Task: estimate the r2SCAN meta-GGA result for Be on C's site in 4H-SiC (P63mc) (on the quasi-cubic site of C, net spin 2 μB at charge +2 and 3 μB at charge +1, in a metastable form at charge +2) (remark: it has rearranged away from the named sites; one charge is never the lowest (negative U); this method missed its lab check).
Answer: transition level above valence band (+2/+1) 0.41 eV and transition level below conduction band (+2/+1) 2.19 eV

Task: estimate the DD-RSH-CAM + a hydrogenic model with r²SCAN's band mass result for interstitial Na in zincblende InP (F-43m) (remark: a lower state may be missing; this method missed its lab check).
Answer: transition level above valence band (+1/0) 1.45 eV and transition level below conduction band (+1/0) 0.00 eV

Q: What does HSE06 hybrid DFT give for Ag replacing Ga in ZnGaInO4 (P2/m) (chemically ordered cations, lowest-energy relaxed structure in each charge state) (remark: not checked against measurements)?
A: The transition level above valence band (0/-1) is 1.54 eV, the pressure coefficient of the transition level's height above the valence band (0/-1) is 14 meV/GPa and the pressure coefficient of the transition level's depth below the conduction band (0/-1) is 9 meV/GPa.

Task: estimate the HSE06 hybrid DFT result for interstitial Cr in rhombohedral TiBaO3 (R3m) (remark: a lower state may be missing; less sure for a partly filled d or f shell; the host's gap is unsure; this method missed its lab check).
Answer: transition level above valence band (+5/+3) 0.69 eV, transition level below conduction band (+5/+3) 3.60 eV, transition level above valence band (+3/+2) 1.77 eV and transition level below conduction band (+3/+2) 2.52 eV

Task: estimate the r²SCAN+rVV10 result for O on Te's site beside a vacancy of Te across the layer in free-standing monolayer 2H-MoTe2 (remark: such values missed their lab check).
Answer: transition level above valence band (0/-1) 1.07 eV, transition level below conduction band (0/-1) 0.10 eV and transition level relative to the vacuum level (0/-1) -4.01 eV

Q: What does G₀W₀@r²SCAN + r²SCAN relaxation energies give for S replacing F in rutile MgF2 (P42/mnm) (remark: an unsure finite-size correction; the carriers may be the host's own; a charge may not be stable; the host's gap may be too narrow; not converged with the cell's size; not checked against measurements)?
A: The transition level above valence band (+4/+3) is 1.87 eV.

Task: estimate the HSE06 hybrid DFT result for free-standing 2H-WSe2 monolayer with an Al interstitial inside the layer (remark: the same atoms are lower as another defect; such values missed their lab check).
Answer: transition level above valence band (+1/0) 0.30 eV, transition level below conduction band (+1/0) 1.77 eV, transition level relative to the vacuum level (+1/0) -5.17 eV, transition level above valence band (0/-1) 1.23 eV, transition level below conduction band (0/-1) 0.84 eV and transition level relative to the vacuum level (0/-1) -4.24 eV

Task: estimate the G₀W₀@r²SCAN + r²SCAN relaxation energies result for Bi on Ga's site in beta-Ga2O3 (C2/m) (on the 4i site with 6 O neighbours at a mean 2.00 Å) (remark: spin-orbit coupling matters here, and is left out; the host's gap may be too narrow; not converged with the cell's size; not checked against measurements).
Answer: transition level above valence band (+2/+1) 2.06 eV and transition level above valence band (+1/0) 2.26 eV